First-principles data

RbLi2F3 in I4/mmm was studied in MS1, where its effective mass of electrons equals 0.58 mₑ.
YLu₂ScO₆ in P1 was studied in r2SCAN, where its effective mass of electrons equals 0.51 mₑ.
Within HSE06, LaLiOSe in P4/nmm is found to have an effective mass of electrons of 0.44 mₑ.
ScVO4 in Cmcm was studied in PBEsol, where its effective mass of electrons equals 1.07 mₑ.
Within r2SCAN, NaBeSb in P-6m2 (remark: doubtful) is found to have an effective mass of electrons of 0.37 mₑ.
Sr₅CaAs₄P₂ in Amm2 was studied in r2SCAN+rVV10, where its effective mass of electrons equals 0.22 mₑ.
Within PBEsol, MgMnCr₄Se₈ in F4̄3m (remark: doubtful) is found to have an effective mass of electrons of 0.48 mₑ.
CsCd₂BO₃Cl₂ in R32 was studied in LDA, where its effective mass of electrons equals 0.50 mₑ.
Within HSE06, ordered Cd₀.₇₅Hg₀.₂₅S₀.₂₅Se₀.₇₅ in Pm is found to have an effective mass of electrons of 0.10 mₑ.
LaTaN₂O in Pmc2₁ was studied in r2SCAN+rVV10, where its effective mass of electrons equals 0.47 mₑ.
Within PBEsol, ZrTa₃O₆ in R3̄ is found to have an effective mass of electrons of 2.32 mₑ.
Within r2SCAN, Rb₂H₂Te in C2/c is found to have an effective mass of electrons of 0.97 mₑ.
RbAgTiF₆ in P312 was studied in r2SCAN (remark: doubtful), where its effective mass of electrons equals 6.43 mₑ.
Within PBEsol, Ca₂AlNbO₆ in I4/m (remark: doubtful) is found to have an effective mass of electrons of 1.38 mₑ.
RbZnScBr₆ in P312 was studied in r2SCAN+D3(BJ)+SOC (remark: doubtful), where its effective mass of electrons equals 1.39 mₑ.
Within HSE06+D3(BJ), ordered WSe₁.₂₅S₀.₂₅Te₀.₅ in P1 (remark: doubtful) is found to have an effective mass of electrons of 0.40 mₑ.